Simulation summary

Calculations on W on In's site next to a vacancy of In in bixbyite In2O3 in Ia-3 (in its lowest form at each charge) with r²SCAN (remark: not checked against measurements) yield a defect relaxation volume for q = 0 of -0.7 Å3, a biaxial strain coefficient of the defect formation energy ((001) plane, tensile positive), lowest value over all orientations, charge state 0 of -32 meV/%, an upper bound over defect orientations of the formation energy change per unit tensile biaxial strain in the (001) plane, defect charge 0 of 28 meV/%, a strain derivative of the defect formation energy for uniaxial stress along [110] (tensile strain positive), charge state 0, minimum over defect orientations of -17 meV/% and a highest slope of formation energy vs. tensile strain among defect orientations, uniaxial stress along [110], charge 0 of 33 meV/%. Calculations on Mg substituting for Si next to an O monovacancy in alpha-quartz silica (minimum-energy configuration at every charge state) with DD-r2SCAN (remark: not checked against measurements) yield a relaxation volume ΔV_rel of the -1 charge state, Fermi energy at the valence band edge of 17.4 Å3 and a relaxation volume in charge state -1 with the Fermi level at the conduction band minimum of -3.3 Å3. With RPBE, we obtain for N substituting for Si in B20 cobalt monosilicide (remark: not checked against measurements) a relaxation volume of 1.0 Å3, a local magnetic moment on the solute atom of 0.0 Bohr magnetons, a change in total magnetic moment due to the defect of 0.0 Bohr magnetons, a biaxial strain coefficient of the formation energy, (001) plane, tensile strain positive of -15 meV/% and a dE_f/dε (uniaxial stress ∥ [100], tensile ε > 0) of -5 meV/%. With HSE, we obtain for F substituting for O next to a H interstitial in θ-alumina (minimum-energy configuration at every charge state) (remark: not checked against measurements) a defect relaxation volume for q = 0 of 5.9 Å3, a biaxial strain coefficient of the formation energy, (001) plane, tensile strain positive, charge state q = 0 of -61 meV/% and a slope of defect formation energy vs. axial tensile strain, uniaxial stress in the [100] direction, q = 0 of -43 meV/%.